| Crystal | Symmetry | Case | Functional | Remark | Mean radial shift ⟨Δr⟩ of the defect's first neighbours (negative if inward) [Å] | Largest host-atom relaxation distance [Å] |
|---|---|---|---|---|---|---|
| cubic WRu2Al | Fm-3m | neutral Ru vacancy, 32-atom supercell | r2SCAN | - | -0.091 | 0.146 |
| Ca2Ir4Ga3Al | P-4m2 | neutral Ga vacancy (4-fold site), 30-atom cell | r2SCAN | - | -0.668 | 0.669 |
| monoclinic Ga5AlP4As2 | Cm | neutral Ga vacancy (next to 1 As and 3 P), 36-atom supercell | r2SCAN | - | -0.088 | 0.257 |
| tetragonal ordered BaIn0.5Ga1.5Ge2 | P-4m2 | neutral In antisite on the Ge site (site 3 of 3), 30-atom supercell | r2SCAN | - | 0.063 | 0.092 |
| monoclinic Hf2InTe4 | P2/m | neutral Te vacancy (5-fold site), 28-atom supercell | r2SCAN | - | -0.752 | 3.098 |
| cubic TaFeCo4 | F-43m | neutral Fe antisite on the Co site, 24-atom supercell | PBEsol | - | -0.005 | 0.020 |
| triclinic H2CuFe2As2O10 | P-1 | neutral O vacancy (next to 1 H), 34-atom supercell | r2SCAN | not the ground state | -1.087 | 1.137 |
| trigonal TaSn3S8 | P-3m1 | neutral Ta antisite on the Sn site (site 1 of 2), 36-atom supercell | r2SCAN+D3(BJ) | - | -0.099 | 0.159 |
| tetragonal MgSn3 | I4/mmm | neutral Sn vacancy (site 2 of 2), 32-atom supercell | r2SCAN | - | -0.086 | 0.155 |
| MgCd4ZnS6 | Pm | neutral S-on-Cd antisite (site 3 of 4), 24-atom cell | r2SCAN | - | 0.096 | 0.914 |
| orthorhombic Pb7S5SeTe | Imm2 | neutral S vacancy (site 3 of 5), 28-atom supercell | r2SCAN | - | -0.114 | 0.741 |
| trigonal ordered Na0.5Li0.5TaS2 | P-3m1 | neutral Ta antisite on the Na site, 72-atom supercell | r2SCAN | - | -0.134 | 0.138 |
| monoclinic Zr3Nb4N7 | Cm | neutral Zr vacancy (site 2 of 3), 42-atom supercell | r2SCAN | - | 0.088 | 0.430 |
| trigonal Li2BaMnV2O8 | P-3 | neutral O vacancy (5-fold site), 42-atom supercell | r2SCAN | doubtful: the cell's symmetry or starting geometry may have kept it from a lower structure | 0.729 | 0.762 |
| MnCr2GeSe6 | R3 | neutral Cr vacancy (site 1 of 2), 30-atom cell | r2SCAN | - | 0.042 | 0.176 |
| trigonal ordered Ga0.125Al0.875P | P3m1 | neutral Al antisite on the P site (site 3 of 8), 48-atom supercell | r2SCAN | - | 0.188 | 0.204 |
| rhombohedral Rb3BiF6 | R3 | neutral Rb vacancy (site 1 of 3), 30-atom supercell | HSE06 | - | 0.298 | 0.467 |
| cubic TaFe4In | F-43m | neutral Fe antisite on the Ta site, 24-atom supercell | PBEsol | - | -0.015 | 0.087 |
| monoclinic HfZr2NbZn8 | Cm | neutral Hf antisite on the Zn site (site 3 of 4), 36-atom supercell | r2SCAN | - | 0.101 | 0.125 |
| tetragonal Ta4CoP | I422 | neutral Co antisite on the P site, 24-atom supercell | r2SCAN | - | -0.014 | 0.019 |
| orthorhombic HfSe5 | Cmcm | neutral Hf vacancy, 36-atom supercell | r2SCAN+D3(BJ) | - | -0.099 | 0.942 |
| GaGe2Sb | I-42d | neutral Ge vacancy, 32-atom cell | r2SCAN | - | 0.080 | 0.424 |
| tetragonal HfNbAu | P4/nmm | neutral Hf antisite on the Au site, 24-atom supercell | r2SCAN | - | 0.013 | 0.218 |
| V9W4 | R-3m | neutral W vacancy (15-fold site), 52-atom cell | r2SCAN | - | 0.011 | 0.116 |